First-principles data

According to HSE06+D3(BJ), Hf3VS4Se4 (No. 6) has a total magnetic moment per atom of 0.10 μ_B/atom.
At the AM05 level, MnGaIn (No. 38) shows a total magnetic moment per atom of 0.54 μ_B/atom.
At the PBEsol level, the (11-20) facet of Hf2TiVN4 (No. 166) (7.7 Å slab) shows a total magnetic moment per atom of 0.07 μ_B/atom.
According to PBEsol+SOC, ZrMoO4 (Cmmm) has a total magnetic moment per atom of 0.33 μ_B/atom.
At the PBEsol level, the (10-10) facet of MnNiSe2 (No. 164) (6.3 Å slab) shows a total magnetic moment per atom of 0.80 μ_B/atom.
According to PBEsol, CsK2Cr3Te6 (C2/m) has a total magnetic moment per atom of 0.75 μ_B/atom.
According to PBEsol, the (11-20) surface of EuAuAs (P63/mmc) (8.8 Å film) has a total magnetic moment per atom of 2.31 μ_B/atom.
At the HISS level, a (0001) film of Ba2NiF6 (about 9 Å thick (on the ordered crystal's own axes), with Pb for the outermost Ba) shows a total magnetic moment per atom of 0.22 μ_B/atom.
According to HSE06+D3(BJ), a two-dimensional (2D) nanosheet of ZrVSnSe6 (No. 8) (2-layer slab) (remark: doubtful: the cells may be in different spin or electronic states, so their differences needn't come from the stated change) has a total magnetic moment per atom of 0.13 μ_B/atom.
According to HSE03, Co2Pt (No. 62) (remark: doubtful: the cells may be in different spin or electronic states, so their differences needn't come from the stated change) has a total magnetic moment per atom of 1.51 μ_B/atom.
At the PBEsol level, the (100) surface of PuOBr (P4/nmm) (8.1 Å film) shows a total magnetic moment per atom of 1.67 μ_B/atom.
At the rVV10 level, MnS2O6F2 (manganese(II) fluorosulfate) (No. 147) shows a total magnetic moment per atom of 0.45 μ_B/atom.
At the r²SCAN level, the (001) surface of Ni8Al (I4/mmm) (5.2 Å film) shows a total magnetic moment per atom of 0.53 μ_B/atom.
At the PBEsol level, the (010) facet of CoCu3 (No. 12) (6.1 Å slab) shows a total magnetic moment per atom of 0.39 μ_B/atom.
According to PBEsol, the (110) facet of NiO2F (No. 20) (4.0 Å slab) has a total magnetic moment per atom of 0.23 μ_B/atom.
At the r²SCAN level, the (11-20) surface of TiCo2Al2 (R3m) (4.1 Å film) (remark: doubtful: the cells may differ in a second way, such as a distortion that only some of them made, so their differences needn't come from the stated change) shows a total magnetic moment per atom of 0.39 μ_B/atom.
At the r²SCAN+rVV10 level, the (001) facet of Mn3P (No. 63) (6.9 Å slab) (remark: not the ground state) shows a total magnetic moment per atom of 2.73 μ_B/atom.
According to BLYP, a (110) film of Zr2TaFe (about 9 Å thick) (remark: doubtful) has a total magnetic moment per atom of 0.08 μ_B/atom.
At the PBEsol level, a thin (101)-oriented layer of FeAu4 (film thickness ~8 Å, {551}-oriented with respect to the parent cubic axes, Hg in place of the outermost Au) shows a total magnetic moment per atom of 0.61 μ_B/atom.
At the N12 level, NpBr3 (neptunium(III) bromide) (No. 176) shows a total magnetic moment per atom of 1.00 μ_B/atom.
At the N12-SX level, the (001) facet of Mg4VO5 (No. 87) (8.5 Å slab) (remark: not the ground state) shows a total magnetic moment per atom of 0.30 μ_B/atom.
At the PBEsol level, the (101) facet of Fe2Pt2Ni3 (No. 139) (7.8 Å slab) shows a total magnetic moment per atom of 1.18 μ_B/atom.
At the HSE06 level, Cs2CuMnI3Cl3 (No. 42) shows a total magnetic moment per atom of 0.40 μ_B/atom.
At the PBEsol level, the (0001) facet of IrPt3Ni3 (No. 148) (8.6 Å slab) shows a total magnetic moment per atom of 0.32 μ_B/atom.